Calculated properties

an α-In2Se3-type monolayer of AlGaSSe2 (Se-Al-S-Ga-Se from the bottom), relaxed from a polar start, fourfold metal below and sixfold above / r2SCAN+rVV10 (remark: not checked against measurements; the polar form has no barrier to reversal; another form is lower than the polar one) / Al-S distance (Al with 4 neighbors) 2.17 Å / Al-Se distance (Al with 4 neighbors) 2.43 Å / Ga-Se distance (Ga with 6 neighbors) 2.48 Å / Ga-S distance (Ga with 6 neighbors) 2.64 Å